SevenNet-l3i5 (machine-learned potential) predicts that HfVNi₂ [P4/mmm] has an atomic volume of 14.2 Å^3/atom.